Formula	System	Theory	Remark	Eth (thermochemical, 0 K) [eV]
dissociative electron capture by gaseous CoOBr2 to give CoBr2⁻ and atomic oxygen	-	r²SCAN-D4//ωB97X-D3(BJ)	not checked against measurements	0.36
gas-phase ion-pair formation e⁻ + Pt(MeCp)Me2 → Pt(MeCp)Me⁺ + CH3⁻ + e⁻	-	r²SCAN-D4//ωB97X-D3(BJ)	not checked against measurements	9.33
gas-phase dissociative ionization e⁻ + AlCl3(NCMe) → AlCl3⁺ + MeCN + 2 e⁻	NCMe: acetonitrile	CCSD(T)//ωB97X-D3(BJ)	not checked against measurements	12.76
appearance of F⁺ from gaseous MoF4Cl2 under electron impact (co-products: MoF3Cl2 + 2 e⁻)	-	r²SCAN-D4//ωB97X-D3(BJ)	not checked against measurements	21.21
electron-impact cracking of MoSCl gas to MoS⁺ + Cl + 2e⁻	-	CCSD(T)//ωB97X-D3(BJ)	not checked against measurements; some of this molecule's thresholds have a large triples correction; spin-contaminated	11.76
NF⁻ + NF channel of DEA to gaseous N2F2	parent molecule: difluorodiazene	ωB97M-V//ωB97X-D3(BJ)	not checked against measurements	3.69
the gas-phase ion-pair formation e⁻ + WCl3(NH2) → WCl3⁺ + NH2⁻ + e⁻	-	PBE0-D3(BJ)//ωB97X-D3(BJ)	not checked against measurements; a ground state's spin is unsure	11.23
the gas-phase dissociative ionization e⁻ + GaMe2(tBu) → GaMe(tBu) + CH3⁺ + 2 e⁻	-	PBE0-D3(BJ)//ωB97X-D3(BJ)	not checked against measurements	13.06
reaction CrO(g) + e⁻ → Cr⁺(g) + O⁻(g) + e⁻	-	ωB97M-V//ωB97X-D3(BJ)	not checked against measurements; unsure, as CCSD(T) disagrees	9.51
polar dissociation of an isolated GeOF2 molecule to GeF2⁺ and O⁻ by electron impact	-	B2GP-PLYP-D3(BJ)//ωB97X-D3(BJ)	not checked against measurements	13.07
dissociative electron attachment to gas-phase SnF3(OH) forming OH⁻ and SnF3	-	PBE0-D3(BJ)//ωB97X-D3(BJ)	not checked against measurements	1.90
gas-phase dissociative ionization e⁻ + HfMeF2 → HfMeF⁺ + F + 2 e⁻	-	B2GP-PLYP-D3(BJ)//ωB97X-D3(BJ)	not checked against measurements	13.73